## Sr10As4O3 in I4/mmm
r²SCAN+rVV10 results
colour CIELAB (L*): 47
colour CIELAB (a*): -5
colour CIELAB (b*): -18
colour CIELAB (C*): 19

## BaSrZn in I4mm
r2SCAN results
absorption of a small sphere in water (400 to 700 nm): 44 μm²/μm³
absorption of a small sphere in water (700 to 1350 nm): 8.0 μm²/μm³

## HfMn2SiC in Cmcm
r2SCAN results
states at the Fermi level per eV per atom of its element (Hf 5d): 0.44
states at the Fermi level per eV per atom of its element (Mn 3d): 0.84
states at the Fermi level per eV per atom of its element (Si 3p): 0.092
states at the Fermi level per eV per atom of its element (C 2p): 0.16

## Pb7Fe7F34 in P-1
HSE06 results
theoretical least direct gap: 1.65 eV
theoretical band gap with spin-orbit coupling: 1.59 eV

## Ba2PrRuO6 in Fm-3m
r2SCAN results
electrons per atom (filled shells, Ba 5p): 5.9
band centre from the valence band top (filled shells, Ba 5p): -11.81 eV
electrons per atom (filled shells, Pr 5d): 1.5
band centre from the valence band top (filled shells, Pr 5d): -3.07 eV
electrons per atom (filled shells, Ru 4d): 5.5
band centre from the valence band top (filled shells, Ru 4d): -4.15 eV

## ScZrPt2Sn2 in R3m
r2SCAN results
interband ε2 (0.5 eV): 29
interband ε2 (0.75 eV): 13
interband ε2 (1 eV): 6.1
interband ε2 (1.25 eV): 3.4
interband ε2 (1.5 eV): 2.4
interband ε2 (2 eV): 2.2

## Ta2V3B2 in C2/m
r2SCAN results
resistivity times mean free path along worst axis: 18.3 ×10⁻¹⁶ Ω m²

## FeRh4CuAl2 in P4/mmm
r2SCAN results
states at the Fermi level per eV per atom of its element (Fe 3d): 0.31
states at the Fermi level per eV per atom of its element (Rh 4d): 0.48
states at the Fermi level per eV per atom of its element (Cu 3d): 0.36
states at the Fermi level per eV per atom of its element (Al 3p): 0.12

## Ti3GaC in C2/m
r2SCAN results
resistivity times mean free path along worst axis: 39.9 ×10⁻¹⁶ Ω m²

## Ti7Br16 in P21/c
r²SCAN+U+rVV10 results
gap slope with pressure: 9.7 meV/GPa
theoretical gap slope with log volume: -0.20 eV
log moment slope with log volume: 0.11
hydrostatic bulk modulus: 20.2 GPa

## ZnFeO(BO3) in Pmc2_1
r²SCAN+U shifted to the HSE06 gap results
onset of direct absorption at 1 per μm: 3.23 eV
theoretical onset above band gap: 0.13 eV
onset of direct absorption at 10 per μm: 3.52 eV
direct absorption at 589 nm: 0.00 per μm
efficiency of an ideal solar cell 0.5 μm thick by direct absorption: 2.4 %

## Sr3Ir2As4 in C2/m
r2SCAN results
interband ε2 (0.5 eV): 27
interband ε2 (0.75 eV): 22
interband ε2 (1 eV): 23
interband ε2 (1.25 eV): 17
interband ε2 (1.5 eV): 14
interband ε2 (2 eV): 11